r²SCAN+rVV10 with HSE06 band edges gives Ca2Si(001)/SrWO4(112) a barrier height for holes going from Ca2Si to SrWO4 of 5.50 eV and a barrier height for electrons going from SrWO4 to Ca2Si of 0.23 eV.